First-principles data

- C₁₀H₉N₃O₄ (space group P1̄): HSE computed Eg 3.13 eV
- Sr₂Zn₂In₃ (space group Cmcm): r²SCAN bulk resistivity times mean free path along the axis where the product is largest 30.5 ×10⁻¹⁶ Ω m²
- Sc₃RhIn₂Al₃ (space group P6̄2m): r²SCAN Vzz(In) -8.83 ×10²¹ V/m², asymmetry parameter of the electric field gradient at In 0.00, magnitude of the In quadrupole coupling constant 165 MHz, highest-frequency In NQR line 27.5 MHz, Vzz(Al) -1.99 ×10²¹ V/m², asymmetry parameter of the electric field gradient at Al 0.13
- Na3Ce2PuTe6 (space group C2/m): HSE computed direct gap Eg^dir 2.14 eV
- La3Ni2Rh6Pt (space group R-3m): r²SCAN minimum Ni–Rh interatomic distance 2.51 Å, minimum Rh–Pt interatomic distance 2.75 Å, minimum La–Ni interatomic distance 3.08 Å, minimum La–Rh interatomic distance 3.08 Å
- MgFeInO₄ (space group Imma): r2SCAN+U Vzz(Mg) 0.43 ×10²¹ V/m², asymmetry parameter of the electric field gradient at Mg 0.65, magnitude of the Mg quadrupole coupling constant 2.07 MHz, highest-frequency Mg NQR line 0.580 MHz, Vzz(Fe) -1.86 ×10²¹ V/m², asymmetry parameter of the electric field gradient at Fe 0.82
- BaRu(BO3)2 (space group R-3): r²SCAN VB1–VB2 splitting in the spin channel of the VBM 0.62 eV
- SrAgAsO₄ (space group Cmcm): r²SCAN formation energy per atom -1.81 eV/atom
- Cu₃Nb₂O₈ (space group P1̄): r²SCAN conduction-band density-of-states effective mass 4.4 m₀, NC (300 K) 2.4e+20 cm^-3, E(next same-spin CB) − E(lowest CB) 0.22 eV, hole mass 6.5 m₀, density of states effective mass of holes 9.6 m₀, hole effective density of states (Nv) at 300 K 7.5e+20 cm^-3
- LaCu₂Sn₂ (space group P4/nmm): r²SCAN DOS at the Fermi level (SOC included) 0.36 per eV per atom
- C₁₃H₁₆ClCuN₃O₃ (space group P1̄): HSE computed direct gap Eg^dir 3.12 eV
- LiVCoAl (space group F4̄3m): HSE computed Eg 0.96 eV
- VW2Mo2 (space group R-3m): r²SCAN average net Bader charge per V atom 0.85 e, average net Bader charge per W atom -0.32 e, average net Bader charge per Mo atom -0.11 e
- AgV₂O₆H (space group C2/c): r²SCAN V/N 14.3 A^3/atom
- Rb2BaP2O6 (space group C2/m): r²SCAN computed Eg 5.16 eV
- C₅H₅AgClN₅O₄ (space group P1̄): r2SCAN+rVV10 effective mass of electrons 9.20 m₀